a shorted capacitor of polar (Pca21) Hf0.5Zr0.5O2 (001) between Ti-ended TiN(111) electrodes (8 cation planes thick, ordered alloy, rock-salt TiN strained to fit the film, abrupt single-domain model, polarization counted from cubic fluorite, polarized from bottom to top, with one O vacancy between cation planes 1 and 2 from the bottom, on a site that is threefold in the bulk, one per 79 Å², neutral cell) was studied in PBEsol on r²SCAN+rVV10 geometries (remark: not checked against measurements; the film became distorted at an interface), where its energy of vacancy formation (uncorrected, O2 reservoir at 0 K) equals 5.87 eV. the Ru/o-Hf0.5Zr0.5O2/Ru stack in short circuit ((111)-oriented Pca2_1 film, (0001)-oriented metal) (6 cation planes thick, ordered alloy, hcp Ru strained to fit the film, abrupt single-domain model, polarization counted from cubic fluorite, polarized from bottom to top, with one O vacancy just above cation plane 5 from the bottom (by its place in the cubic fluorite), on a site that is threefold in the bulk, one per 45 Å², neutral cell) was studied in PBEsol with a finer k-mesh on r²SCAN+rVV10 geometries (remark: not checked against measurements), where its energy of vacancy formation (uncorrected, O2 reservoir at 0 K) equals 5.10 eV.